Computed values

We ran RPBE + transition-state theory with r²SCAN vibrations on Al6Re [Cmcm] (0.2 at.% excess Re) (remark: the same calculation in r2SCAN missed its lab check on diffusion in compounds; a lower path may exist) and found that its Arrhenius activation energy at 300 °C of the net-transport (not tracer) diffusivity of Re (along b) is 2.46 eV, its log10 of the net-transport (not tracer) diffusivity of Re in cm²/s at 100 °C (along b) is -35.7, its log10 of the net-transport (not tracer) diffusivity of Re in cm²/s at 300 °C (along b) is -24.0 and its log10 of the net-transport (not tracer) diffusivity of Re in cm²/s at 400 °C (along b) is -20.8.